Computed values

| formula | space group | method | result |
|---|---|---|---|
| CaMgAgGe2 | I-4m2 | r²SCAN | interband ε2 (3 eV) 11; interband ε2 (5 eV) 8.3 |
| orthorhombic Nb3FeN | Cmcm | r²SCAN | formation energy -0.56 eV per atom |
| C8H12BrNO3 | P1 | r2SCAN+rVV10 | elastic constant (C11) 19.7 GPa; elastic constant (C12) 9.0 GPa; elastic constant (C13) 5.7 GPa; elastic constant (C22) 20.4 GPa; elastic constant (C23) 6.2 GPa; elastic constant (C33) 25.8 GPa |
| tetragonal MgCu5Zn4 | P4/mmm | r²SCAN | nearest neighbours (Cu–Zn) 2.51 Å; nearest neighbours (Mg–Cu) 2.71 Å |
| trigonal Tl2Pb7 | P-31m | r²SCAN | states at Fermi level with spin-orbit coupling 0.48 per eV per atom |
| LuCm(PO4)2 | I-4m2 | r²SCAN | site moments (Cm) 6.43 μB |
| tetragonal Tl2EuP4O12 | I-4 | r2SCAN shifted to the HSE06 gap | refractive index at long wavelengths 1.75; electronic permittivity 3.07; refractive index at 589 nm 2.03; birefringence at long wavelengths 0.044; birefringence at 589 nm 0.143; onset of direct absorption at 1 per μm 2.01 eV |
| AcCuCl4 | I41/a | r2SCAN+rVV10 | field gradient Vzz (Cl) -6.74 ×10²¹ V/m²; field gradient's asymmetry (Cl) 0.89; quadrupole coupling size (Cl) 13.3 MHz; highest NQR line (Cl) 7.49 MHz |